{"formula": "NiAl", "sg": "Pm-3m", "case": "free-standing 1.07 nm thick (111) film, 13 atomic layers, both faces Al-terminated, with 7.1 O atoms/nm² adsorbed in an ordered layer on the top face, 300 K, current along [10-1]", "xc": "RPBE on rescaled r2SCAN geometries", "remark": "not checked against measurements", "ballistic conductance per unit width at E − EF = -0.2 eV [G₀/nm]": 8.41, "ballistic conductance per unit width at E − EF = -0.1 eV [G₀/nm]": 8.19, "ballistic conductance per unit width at E − EF = +0.1 eV [G₀/nm]": 7.26, "ballistic conductance per unit width at E − EF = +0.2 eV [G₀/nm]": 7.55}
{"formula": "NbAs (niobium arsenide)", "sg": "No. 109", "case": "free-standing (001) slab, 0.59 nm thick,, 4 atomic layers, unlike faces with the top one Nb-terminated, with 8.3 Cl atoms/nm² adsorbed in an ordered layer on the top face, 300 K, current along the more conductive in-plane <100> axis", "xc": "PBEsol + non-self-consistent spin-orbit coupling on rescaled r2SCAN geometries", "remark": "not checked against measurements", "ballistic electrical conductance per unit transverse length [G₀/nm]": 5.50, "conductance per unit cross-section in the ballistic limit [×10¹⁵ S/m²]": 0.730, "ratio of ballistic conductance per cross-sectional area to that of the bulk": 15.7, "conductivity relative to bulk at the same constant relaxation time": 12.0}
{"formula": "RuAl (ruthenium aluminide)", "sg": "No. 221", "case": "free-standing (100) slab, 1.04 nm thick,, 7 atomic layers, both faces Al-terminated, with 5.6 Cl atoms/nm² adsorbed in an ordered layer on the top face, 300 K, current along [011]", "xc": "RPBE on rescaled r2SCAN geometries", "remark": "not checked against measurements", "ballistic electrical conductance per unit transverse length [G₀/nm]": 10.5, "conductance per unit cross-section in the ballistic limit [×10¹⁵ S/m²]": 0.771, "ratio of ballistic conductance per cross-sectional area to that of the bulk": 0.581, "conductivity relative to bulk at the same constant relaxation time": 0.493, "G_bal/G_bal,clean along the same crystal direction": 1.07}
{"formula": "Ta (tantalum)", "sg": "No. 229", "case": "free-standing (110) slab, 3.98 nm thick,, 17 atomic layers, 300 K, current along [1-1-1]", "xc": "PBEsol on rescaled r2SCAN geometries", "remark": "not checked against measurements", "ballistic electrical conductance per unit transverse length [G₀/nm]": 74.0, "conductance per unit cross-section in the ballistic limit [×10¹⁵ S/m²]": 1.45, "ratio of ballistic conductance per cross-sectional area to that of the bulk": 0.807, "conductivity relative to bulk at the same constant relaxation time": 0.676}